Computed values

the SrCaSi (001)/Bi₂Se₃O₁₀ (100) heterojunction was studied in r2SCAN+rVV10 with HSE06 band edges (remark: this method missed its lab check), where its conduction-band edge of the film above that of the substrate equals 0.60 eV. Fd-3m ZnAl2O4(100) on Fm-3m MgS(100) was studied in r2SCAN+rVV10 with HSE06 band edges (remark: this method missed its lab check), where its conduction-band edge of the film above that of the substrate equals 0.16 eV. the Bi₁₂GeO₂₀ (110)/AlInAs₂ (112) [zincblende (110)] heterojunction was studied in r2SCAN+rVV10 with HSE06 band edges, where its conduction-band edge of the film above that of the substrate equals -0.36 eV. Within r2SCAN+rVV10 with HSE06 band edges, the Bi₂O₂Se (103)/RbO (001) heterojunction is found to have a conduction-band edge of the film above that of the substrate of -3.28 eV. Within r2SCAN+rVV10 with HSE06 band edges, the PbBrF (001)/As₂Te₃ (100) heterojunction (remark: this method missed its lab check) is found to have a conduction-band edge of the film above that of the substrate of -0.14 eV. Within r2SCAN+rVV10 with HSE06 band edges, Fm-3m PbSe(100) on P63/mmc MoTe2(0001) (remark: this method missed its lab check) is found to have a conduction-band edge of the film above that of the substrate of -0.41 eV. the Bi₂SiO₅ (100)/GdTaO₄ (001) heterojunction was studied in r2SCAN+rVV10 with HSE06 band edges (remark: 4f levels left out; this method missed its lab check), where its conduction-band edge of the film above that of the substrate equals -1.70 eV. Within r2SCAN+rVV10 with HSE06 band edges, the BiI₃ (0001)/CaWO₄ (112) heterojunction (remark: this method missed its lab check) is found to have a conduction-band edge of the film above that of the substrate of -2.24 eV. the PbSe (110)/CuAlS₂ (110) heterojunction was studied in r2SCAN+rVV10 with HSE06 band edges (remark: this method missed its lab check), where its conduction-band edge of the film above that of the substrate equals -2.44 eV. the PbSe (100)/FeGa₃ (001) heterojunction was studied in r2SCAN+rVV10 with HSE06 band edges (remark: this method missed its lab check), where its conduction-band edge of the film above that of the substrate equals -0.46 eV. the PrOCl (001)/Bi₂O₂Se (103) heterojunction was studied in r2SCAN+rVV10 with HSE06 band edges (remark: 4f levels left out), where its conduction-band edge of the film above that of the substrate equals 3.00 eV. Within r2SCAN+rVV10 with HSE06 band edges, the Bi₂GeTe₄ (0001)/ZnTiO₃ (0001) heterojunction (remark: this method missed its lab check) is found to have a conduction-band edge of the film above that of the substrate of -3.03 eV. the GeSb₂Te₄ (0001)/YI₃ (0001) heterojunction was studied in r2SCAN+rVV10 with HSE06 band edges (remark: this method missed its lab check), where its conduction-band edge of the film above that of the substrate equals -1.12 eV. the SrZnO₂ (001)/Bi₂O₃ (010) heterojunction was studied in r2SCAN+rVV10 with HSE06 band edges (remark: this method missed its lab check), where its conduction-band edge of the film above that of the substrate equals 0.49 eV. the BaMoO₄ (001)/Bi₂GeO₅ (100) heterojunction was studied in r2SCAN+rVV10 with HSE06 band edges (remark: this method missed its lab check), where its conduction-band edge of the film above that of the substrate equals 1.46 eV. the triclinic HfZrO₄ (001) [baddeleyite (001)]/Bi₄Ge₃O₁₂ (100) heterojunction was studied in r2SCAN+rVV10 with HSE06 band edges (remark: this method missed its lab check), where its conduction-band edge of the film above that of the substrate equals 0.29 eV. the SrHfO₃ (010)/PbS (100) heterojunction was studied in r2SCAN+rVV10 with HSE06 band edges (remark: this method missed its lab check), where its conduction-band edge of the film above that of the substrate equals 2.72 eV. the trigonal GeO₂ (10-11)/ZrGeO₄ (001) heterojunction was studied in r2SCAN+rVV10 with HSE06 band edges (remark: this method missed its lab check), where its conduction-band edge of the film above that of the substrate equals -0.18 eV. the PbSe (110)/HfSiO₄ (100) heterojunction was studied in r2SCAN+rVV10 with HSE06 band edges (remark: this method missed its lab check), where its conduction-band edge of the film above that of the substrate equals -3.24 eV. Within r2SCAN+rVV10 with HSE06 band edges, the ScVO₄ (110)/PbS (100) heterojunction (remark: this method missed its lab check) is found to have a conduction-band edge of the film above that of the substrate of -0.11 eV. Within r2SCAN+rVV10 with HSE06 band edges, the Bi₂SiO₅ (100)/AlAs (110) heterojunction (remark: this method missed its lab check) is found to have a conduction-band edge of the film above that of the substrate of -0.66 eV. Within r2SCAN+rVV10 with HSE06 band edges, the SiO₂ (100) [P4₁2₁2]/PbS (100) heterojunction (remark: this method missed its lab check) is found to have a conduction-band edge of the film above that of the substrate of 2.97 eV. Within r2SCAN+rVV10 with HSE06 band edges, Fm-3m CeO2(111) on I4/mmm Bi2O2Se(101) is found to have a conduction-band edge of the film above that of the substrate of 0.22 eV. the Bi₂SiO₅ (100)/Cu₃NbSe₄ (110) heterojunction was studied in r2SCAN+rVV10 with HSE06 band edges (remark: this method missed its lab check), where its conduction-band edge of the film above that of the substrate equals -0.24 eV. the Ba₂ZnAs₂ (010)/PbS (100) heterojunction was studied in r2SCAN+rVV10 with HSE06 band edges (remark: this method missed its lab check), where its conduction-band edge of the film above that of the substrate equals 1.13 eV. Within r2SCAN+rVV10 with HSE06 band edges, the CuAlSe₂ (101)/ZnGeP₂ (101) heterojunction, coincidence cell 2 (remark: this method missed its lab check) is found to have a conduction-band edge of the film above that of the substrate of -0.07 eV. Within r2SCAN+rVV10 with HSE06 band edges, the Bi₂O₂Te (101)/trigonal La₂O₃ (01-11) heterojunction is found to have a conduction-band edge of the film above that of the substrate of -2.85 eV. Within r2SCAN+rVV10 with HSE06 band edges, the PbS (100)/BaZrN₂ (001) heterojunction (remark: this method missed its lab check) is found to have a conduction-band edge of the film above that of the substrate of -0.69 eV. the SiGe (110)/cubic ZnS (110) heterojunction was studied in HSE06 (remark: not checked against measurements), where its conduction-band edge of the film above that of the substrate equals -0.22 eV. Within r2SCAN+rVV10 with HSE06 band edges, the SrGeTeO₆ (11-22)/GeSb₂Te₄ (0001) heterojunction (remark: this method missed its lab check) is found to have a conduction-band edge of the film above that of the substrate of 2.00 eV. the PbSe (111)/Zn₂SiO₄ (21-31) heterojunction was studied in r2SCAN+rVV10 with HSE06 band edges (remark: this method missed its lab check), where its conduction-band edge of the film above that of the substrate equals -1.37 eV. the AlP (111)A/GaAs (111)B heterojunction, coincidence cell 3 was studied in r2SCAN+rVV10 (remark: not checked against measurements), where its conduction-band edge of the film above that of the substrate equals -0.18 eV.